α-quartz SiO2(10-10) with 7.6 vicinal silanols per nm², band of the torsion of OH bonded to Si (mixed with the motion of the slab's own bonds; skeletal bend at Si bonded to four O; 5 modes per cell), cell covering 1.3 square nanometres; rev-vdW-DF2 (remark: not checked against measurements; less sure, as it couples to atoms that were held); IR intensity per cell with the field normal to the surface: 14 km/mol